Calculations on Mg4LaGa3 (P4/mmm, #123) with HISS yield a lowest optical phonon at the zone centre (negative if imaginary) of 84.19 cm⁻¹. With MACE-MPA-0 (machine-learned potential), we obtain for PtPdGeSi (P4mm, #99) a lowest optical phonon at the zone centre (negative if imaginary) of 87.29 cm⁻¹. With MACE-MPA-0 (machine-learned potential), we obtain for CrTi2MoN4 (R3m) a lowest optical phonon at the zone centre (negative if imaginary) of 78.01 cm⁻¹. Calculations on Cu2CoAl3 (P4/mmm, #123) with SevenNet-l3i5 (machine-learned potential) (remark: doubtful: it relaxed to a cell whose proportions differ from the given one's by over 8%) yield a lowest optical phonon at the zone centre (negative if imaginary) of 87.52 cm⁻¹. Calculations on Pb4Sn2Se5Te (P3m1, #156) with PET-OMAD-S (machine-learned potential) yield a lowest optical phonon at the zone centre (negative if imaginary) of 25.02 cm⁻¹. Calculations on IrRh6In (P4/mmm, #123) with HSE06 hybrid DFT yield a lowest optical phonon at the zone centre (negative if imaginary) of 109.9 cm⁻¹. With MACE-MPA-0 (machine-learned potential), we obtain for Mn2Ir3Zn (P4/mmm, #123) (remark: not the ground state) a lowest optical phonon at the zone centre (negative if imaginary) of 65.90 cm⁻¹. Calculations on PtCu2Al3 (P-3m1, #164) with PET-OMat-S (machine-learned potential) yield a lowest optical phonon at the zone centre (negative if imaginary) of 56.88 cm⁻¹. Calculations on ZnInSbSe (R3m, #160) with SevenNet-l3i5 (machine-learned potential) yield a lowest optical phonon at the zone centre (negative if imaginary) of 40.42 cm⁻¹. Calculations on Pb2CdSnSe4 (R-3m) with DFT (PBEsol) yield a lowest optical phonon at the zone centre (negative if imaginary) of 41.49 cm⁻¹. With vdW-DF-C09, we obtain for Hg2CaGe (Fm-3m, #225) a lowest optical phonon at the zone centre (negative if imaginary) of 70.50 cm⁻¹. Calculations on Pb3CdSe4 (I4/mmm, #139) with GFN1-xTB (tight binding) yield a lowest optical phonon at the zone centre (negative if imaginary) of 36.07 cm⁻¹. Calculations on Ag7Al (Pmmm, #47) with GFN1-xTB (tight binding) (remark: doubtful: it relaxed to a cell whose proportions differ from the given one's by over 8%) yield a lowest optical phonon at the zone centre (negative if imaginary) of 54.89 cm⁻¹. Calculations on V3Ta2Al (P4/mmm, #123) with HSE06 hybrid DFT yield a lowest optical phonon at the zone centre (negative if imaginary) of 74.70 cm⁻¹. Calculations on Au7Ag2 (P-31m, #162) with DFT (PBEsol) yield a lowest optical phonon at the zone centre (negative if imaginary) of 46.64 cm⁻¹. With r2SCAN meta-GGA, we obtain for Ca3Ag3AsP2 (P-6, #174) a lowest optical phonon at the zone centre (negative if imaginary) of 68.57 cm⁻¹.